1. wurtzite AlN in P63mc, B on Al's site next to a vacancy of Al, charge -1, spin 1, about C1 symmetry, nucleus: Al with 4 N at 1.88 to 1.94 Å, 1.94 Å from the atom with the most spin: DFT-HSE06 (remark: the isotropic part lacks core polarization) smallest-magnitude principal component of A(²⁷Al) -13.1 MHz, aluminum-27 A-tensor principal value ranked second by magnitude -14.1 MHz, largest-magnitude principal value of the ²⁷Al hyperfine tensor -14.4 MHz
2. theta-alumina in C2/m, Mg dopant on an Al site (Mg_Al), charge +1, spin 1, on the Al site with 6 O at a mean 1.93 Å, about Cs symmetry, nucleus: Al with 6 O at 1.87 to 1.97 Å, 1.97 Å from the atom with the most spin, mean of 2 alike: DFT-HSE06 (remark: the isotropic part lacks core polarization) smallest-magnitude principal component of A(²⁷Al) -6.53 MHz, aluminum-27 A-tensor principal value ranked second by magnitude -8.21 MHz, largest-magnitude principal value of the ²⁷Al hyperfine tensor -8.27 MHz